triclinic In6Y9Zr [P-1], two solute atoms near each other by r2SCAN meta-GGA => electronic density of states near the Fermi level (within about 0.4 eV) 0.754 states/eV per atom, pairwise interaction energy ΔE_int (positive = repulsive) -0.408 eV
Sc2S [P4/nmm], (100) surface, 10.8 Å film by HSE06 hybrid DFT => calculated Eg 0.00 eV
Sc6Se5S [C2/m], neutral S interstitial, 36-atom cell by r2SCAN meta-GGA => electronic density of states near the Fermi level (within about 0.4 eV) 0.410 states/eV per atom
monoclinic Fe6Ni2Pt [C2/m] by DFT (PBEsol) => heat of formation -0.01 eV atom⁻¹
(100)-oriented tetragonal Bi2CaPd4 surface [P42/mnm], 4.0 Å thin film by HSE06 hybrid DFT => E_vac − EF 4.44 eV
(11-20)-oriented trigonal Al3As3InP surface [P3m1], 4.0 Å thin film by r2SCAN+D3(BJ) (remark: doubtful: it includes the strain energy of another functional's geometry) => surface energy per unit area 0.72 J/m^2
NbCoPtAl [F222] by DFT (PBEsol) => DOS spin polarization near EF 26.45 %, modulus of rigidity (Hill average) 55.88 GPa, isotropic Young's modulus in the Voigt–Reuss–Hill (VRH) scheme 153.9 GPa, largest atomic spin magnetic moment 0.901 μB, ν_VRH 0.377, longitudinal sound velocity vl (polycrystalline) 5.093 km/s
tetragonal AlMo2Ti3 [P4/mmm], Ti_{Mo}×, 24 atoms per supercell, pure elements as reference by PET-MAD-S 1.6 (machine-learned potential) => E_f 0.38 eV
Rb2LiVF6 [Fm-3m], Co substituting for V, 1 in 4 by DFT (PBEsol) (remark: doubtful: the average over energy may be far from the value at the Fermi level itself, and can even change the other way) => electronic density of states near the Fermi level (within about 0.4 eV) 0.420 states/eV per atom, DOS spin polarization near EF 49.71 %
Al6Ge5 [R-3c], Zn substituting for Al, 1 in 24 by r2SCAN meta-GGA => energy of substitution 0.41 eV
rhombohedral Bi2SbTe [R-3m] by MGGAC => calculated Eg 0.00 eV
ordered Sr0.5Ca0.5Ga, slab cut parallel to the (010) plane, thickness t ≈ 8 Å (ordered-cell indices) by vdW-DF-C09 => E_vac − EF 2.03 eV